U2NiHgSn2 [P-6m2] by AM05 (remark: doubtful: it includes the strain energy of another functional's geometry) => enthalpy of formation 0.03 eV/atom
Al6AsN5 [Cm] by SCAN (remark: doubtful: it includes the strain energy of another functional's geometry) => enthalpy of formation -1.27 eV/atom
La3Zn2N3P2 [I4/mmm] by MS-PBEl (remark: doubtful: it includes the strain energy of another functional's geometry) => enthalpy of formation -0.79 eV/atom
Hf2SnS5Se [P3m1] by PET-OMAD-S+D3(BJ) (machine-learned potential) => enthalpy of formation -1.27 eV/atom
CaWO3 [Imma] by PBEsol => enthalpy of formation -2.42 eV/atom
Hf3InO [Cmcm] by LDA (remark: doubtful: it includes the strain energy of another functional's geometry) => enthalpy of formation -1.30 eV/atom
CsCl-type NiAl by LDA (remark: doubtful: it includes the strain energy of another functional's geometry) => enthalpy of formation -0.70 eV/atom; vs lab value: formation enthalpy -118 kJ/mol
HfFeSb [P6_3mc] by r2SCAN (remark: doubtful: it includes the strain energy of another functional's geometry) => enthalpy of formation -0.25 eV/atom
Ir3Fe3Cu2 [Cmmm] by HSE06 => enthalpy of formation -0.09 eV/atom
CsLiLaRuO6 [F-43m] by RPA@r2SCAN => enthalpy of formation -1.61 eV/atom
Pu4As3P [Pm-3m] by TM => enthalpy of formation -1.24 eV/atom
MgInCoCl6 [P312] by MACE-MPA-0 (machine-learned potential) => enthalpy of formation -1.18 eV/atom
Zr2RuSi2 [Immm] by r2SCAN => enthalpy of formation -0.96 eV/atom
Rh6Pt [C2/m] by MS1 => enthalpy of formation -0.02 eV/atom
SnGe9Si2 [P-4m2] by PBEsol => enthalpy of formation 0.03 eV/atom
SrTa2Nb2O11 [Cm] by PBEsol => enthalpy of formation -2.89 eV/atom
Sc2TeSe [P1] by r2SCAN => enthalpy of formation -1.52 eV/atom
Cr2NiIr5 [I4/mmm] by PET-OMat-S (machine-learned potential) => enthalpy of formation -0.16 eV/atom
RhPtAl2 [P4/mmm] by PBEsol => enthalpy of formation -1.03 eV/atom
CsNa2Bi [Fm-3m] by OFR2 => enthalpy of formation -0.41 eV/atom
MgZnPbSnTe4 [P2/m] by BEEF-vdW (remark: doubtful: it includes the strain energy of another functional's geometry) => enthalpy of formation -0.38 eV/atom
RbTlSc2Te4 [P-6m2] by SevenNet-0 (machine-learned potential) => enthalpy of formation -1.13 eV/atom
SnW2O8 [P-3m1] by SOGGA (remark: doubtful: it includes the strain energy of another functional's geometry) => enthalpy of formation -1.90 eV/atom
UNi6Ge6 [P6/mmm] by PBEsol => enthalpy of formation -0.30 eV/atom